N12-SX run on Ga2Al4P3Sb3 (space group P-4m2) finished: calculated lowest direct band-gap energy E_dir = 1.239 eV
PET-OMat-S (machine-learned potential) run on Ti3Ni4Ge4 (space group Immm) finished: bulk modulus B = 153 GPa